First-principles data

[PET-OMat-S (machine-learned potential)] NbV15 in Cmmm, #65: volume = 13.8 Å³/atom
[r2SCAN meta-GGA] Na2Se in Pn-3m, on the lattice of Ag2Se: hole mass (harmonic mean over directions) = 0.895 m_e, elastic constant C11 = 28.24 GPa, elastic constant C12 = 48.69 GPa, elastic constant C44 = -9.15 GPa
[HSE06 hybrid DFT] Pb4SSeTe2 in Pmm2, #25: density = 7.920 g/cm³, mean distance to the nearest neighbour = 3.062 Å
[AM05] LaO6PtSb in P-31m, #162: theoretical band gap = 1.05 eV
[GGA-PBEsol] Pr2MnIr2 in C2/m: density of states within about 0.4 eV of the Fermi level = 2.924 states/eV per atom, spin polarisation near the Fermi level = 73.43 %, largest spin moment on one atom = 3.131 μB
[HSE06 hybrid DFT] C3Si2 in C2/m, #12: theoretical smallest direct gap = 2.572 eV, median energy of the optical transitions = 7.115 eV
[r2SCAN+D3(BJ)] O2Se in Pmc2_1, #26, -1% equibiaxial strain in (010) (remark: doubtful): mean electron mass = 1.48 m_e
[SCAN] Fe4RuTi5 in P4/mmm, #123, [110] axis strained uniaxially by +0.8%: density of states within about 0.2 eV of the Fermi level = 0.189 states/eV per atom
[PET-MAD-S 1.6+D3(BJ) (machine-learned potential)] Cl5N2P in P1, #1: volume = 26.3 Å³/atom
[HSE06 hybrid DFT] Mg2TiZn in P4/mmm, #123: volume = 18.0 Å³/atom
[PET-MAD-S 1.6 (machine-learned potential)] Al2C6HfTa6 in Immm, #71: volume = 12.8 Å³/atom
[optB88-vdW] Ba2BiNbO6 in R3, #146: hole mass (harmonic mean over directions) = 2.057 m_e
[SevenNet-0 (machine-learned potential)] MgZnSe2 in P4/mmm: volume = 20.3 Å³/atom
[r2SCAN meta-GGA] As2CaZn2 in P4/nmm, #129 (remark: doubtful: two programs disagree under PBEsol): refractive index at 193 nm = 1.211
[rMS-RPBEl] Ga2SeTe in Ima2, #46, -1.5% equibiaxial strain in (001): volume = 26.2 Å³/atom
[r2SCAN meta-GGA] B2Nb3Sn2Ti in P3m1, #156: volume = 16.3 Å³/atom
[MACE-MPA-0 (machine-learned potential)] Ba2GaNbO6 in P4/mmm, #123: energy of formation = -2.71 eV/atom
[GGA-PBEsol] F6MgRb2Zn in Fm-3m, #225: mean electron mass = 0.49 m_e
[r2SCAN+D3(BJ)-ATM] Nb2Se8TaW in Pmm2, #25: energy of formation = -0.87 eV/atom
[PET-OMat-S (machine-learned potential)] Ga4NP2Sb in P3m1, #156: bulk modulus = 67 GPa
[rev-vdW-DF2] Cl4SW in P-1, #2: onset of strong absorption (10 per μm) = 1.991 eV, reflectance at 589 nm = 27.56 %, refractive index at 589 nm = 3.100, extinction coefficient at 589 nm = 0.555, refractive index at 193 nm = 1.604, extinction coefficient at 193 nm = 0.858
[GGA-PBEsol] O4PbSnSr in Cmcm, #63: energy of formation = -1.92 eV/atom
[PET-MAD-S 1.6 (machine-learned potential)] AsGaIn3Sb3 in Pm, #6: energy of formation = -0.26 eV/atom
[PET-MAD-S 1.6 (machine-learned potential)] Ta4SnC2Te in P-6m2: volume = 16.0 Å³/atom
[r2SCAN+D3(BJ)] C4H5NO4S in P-1, #2, +3% equibiaxial strain in (001): energy relative to the unstrained cell = 1.096 meV/atom, mean in-plane stress, positive in tension = 0.515 GPa
[HSE03] ScCrFe2C in P4/mmm: theoretical band gap = 0.00 eV
[HSE06 hybrid DFT] LaMn3O4 in Pm-3n, #223: elastic constant C44 = 17.32 GPa, largest spin moment on one atom = 4.160 μB, Poisson's ratio (Hill average) = 0.380, longitudinal speed of sound in a polycrystal = 5.711 km/s, transverse speed of sound in a polycrystal = 2.516 km/s, elastic Debye temperature = 356.9 K
[r2SCAN meta-GGA] BiKMg2RbSb in Aem2, #39: energy of formation = -0.67 eV/atom
[SCAN+rVV10] WFeNi6 in P4/mmm: density of states within about 0.2 eV of the Fermi level = 0.915 states/eV per atom, spin polarisation near the Fermi level = -12.79 %, largest spin moment on one atom = 3.275 μB
[MACE-MPA-0 (machine-learned potential)] Al4Ti3O12 in R-3: lowest optical phonon at the zone centre (negative if imaginary) = 84.61 cm⁻¹
[MEAM (force field)] fct CoPt, +1.12% [100]/[001] shear strain: energy relative to the unstrained cell = 0.613 meV/atom, shear stress = 1.300 GPa
[DFT-LDA] TaCoSe5 in Cmcm: density of states within about 0.4 eV of the Fermi level = 0.699 states/eV per atom